Computed values

Within r2SCAN, a Fe atom occupying a Mo lattice site (Fe_Mo) in Ir2MgMo (space group #123) (1/8 substitution) is found to have a lattice constant a of 2.861 Å, a lattice constant c of 7.236 Å, a mean distance from the doped site to its 12 nearest neighbours of 2.726 Å and a change in volume per atom of -0.509 %.

A Si atom occupying a C lattice site (Si_C) in AlC2PV4 (space group #187) (1/8 substitution) was studied in r2SCAN, where its lattice constant a equals 3.030 Å, its lattice constant c equals 11.94 Å, its mean distance from the doped site to its 6 nearest neighbours equals 2.230 Å and its change in volume per atom equals 3.596 %.

Within r2SCAN, a H atom occupying an O lattice site (H_O) in double perovskite AlO6Sr2Ta (space group #225) (1/24 substitution) is found to have a lattice constant a of 7.798 Å, a mean distance from the doped site to its 2 nearest neighbours of 1.999 Å and a change in volume per atom of 0.141 %.

A Cd atom occupying an In lattice site (Cd_In) in GaInSb2 (space group #21) (1/8 substitution) was studied in r2SCAN, where its lattice constant a equals 3.235 Å, its lattice constant b equals 7.881 Å, its lattice constant c equals 7.994 Å, its mean distance from the doped site to its 6 nearest neighbours equals 3.071 Å and its change in volume per atom equals -0.454 %.